First-principles data

Crystal & Case & Method & Remark & Result \\
\hline
reaction NiCp(NO)* → Ni(NO)* + (Cp)* on Ni/Si-terminated NiSi(111) precovered with 2.6 H per nm² & 1.16 nm² surface supercell & rev-vdW-DF2 & DFT didn't follow the whole path & stretched Ni-C bond length in the TS geometry (bond breaking) 2.10 Å; ν‡ (magnitude of the imaginary frequency, fixed slab) 51 cm^-1; total net Bader charge of the adsorbed species in the TS geometry -1.94 e; zero-point energy correction to the forward activation energy -0.06 eV \\
reaction Ni(CH2CHCH2)2* → Ni(CH2CHCH2)* + CH2CHCH2* on Si-terminated NiSi2(111) whose surface already holds 2.6 N(CH3)2 per nm² & 1.15 nm² surface supercell & rev-vdW-DF2 & - & stretched Ni-C bond length in the TS geometry (bond breaking) 2.50 Å; ν‡ (magnitude of the imaginary frequency, fixed slab) 74 cm^-1; total net Bader charge of the adsorbed species in the TS geometry -1.23 e; zero-point energy correction to the forward activation energy 0.00 eV \\
reaction Ni(CH2CHCH2)(Cp)* → Ni(Cp)* + CH2CHCH2* on Ni-terminated δ-Ni2Si(100) (axes b < a < c) precovered with 4.8 I per nm² & 1.05 nm² surface supercell & rev-vdW-DF2 & a lower path may have been missed; DFT didn't follow the whole path & stretched Ni-C bond length in the TS geometry (bond breaking) 2.50 Å; ν‡ (magnitude of the imaginary frequency, fixed slab) 31 cm^-1; total net Bader charge of the adsorbed species in the TS geometry -0.23 e; zero-point energy correction to the forward activation energy -0.06 eV \\
reaction Ni(cyclo[CCHCHCHCH])(Cp)* → Ni(Cp)* + cyclo[CCHCHCHCH]* on Al-terminated Ni2Al3(10-11) & - & rev-vdW-DF2 & the barrier may be too low, as DFT didn't follow the whole path & stretched Ni-C bond length in the TS geometry (bond breaking) 2.75 Å; ν‡ (magnitude of the imaginary frequency, fixed slab) 58 cm^-1; total net Bader charge of the adsorbed species in the TS geometry -3.47 e; zero-point energy correction to the forward activation energy -0.04 eV \\
Ni(C2H5)Cl* + H* -> NiCl* + C2H6* step on the Al-terminated NiAl(100) slab & - & rev-vdW-DF2 & - & stretched Ni-C bond length in the TS geometry (bond breaking) 2.08 Å; transition-state C–H distance for the bond being formed 1.60 Å; ν‡ (magnitude of the imaginary frequency, fixed slab) 938 cm^-1; total net Bader charge of the adsorbed species in the TS geometry -2.07 e; zero-point energy correction to the forward activation energy 0.01 eV \\